First-principles data

| compound | space group | functional | magnetic moment [μB per atom] |
|---|---|---|---|
| chalcopyrite GaLiTe2 | I-42d | HSE06+D3 | 0.0 |